We ran PET-MAD-S 1.6 (machine-learned potential) on InAlP2 (space group Cm) and found that its volume per atom is 23 Å3/atom.
We ran AM05 on Hf2ZrSnO8 (space group P-42m) and found that its volume per atom is 11 Å3/atom.